InGa$_5$NPBi$_4$ (space group Pmm2) by SG4 → cell volume per atom 25.9 Å³/atom
BaSe$_2$S (space group P-42$_1$m), uniaxial strain ∥ [100]: -1% by HSE06 → lowest optical phonon frequency at Γ (imaginary shown as negative) 61.46 cm-1
Hf4CN3 (space group P-3m1), on the lattice of Nb4CN3 by r²SCAN+SOC → DOS near E$_F$ (about ±0.2 eV) 0.254 states/eV per atom
ordered PbSi$_{0.25}$Ge$_{0.75}$ (space group R3m) by r²SCAN+rVV10 → DOS near E$_F$ (about ±0.2 eV) 0.360 states/eV per atom